Simulation summary

Zn4SnGeSi2N8 [P1] by DFT (PBEsol) → mean Sn–neighbor distance (4 nearest neighbors) 2.032 angstrom
SnSi₂Ge₃N₈ [Pm, No. 6] by DFT (PBEsol) → mean Sn–neighbor distance (4 nearest neighbors) 1.971 angstrom, mean Si–neighbor distance (4 nearest neighbors) 1.772 angstrom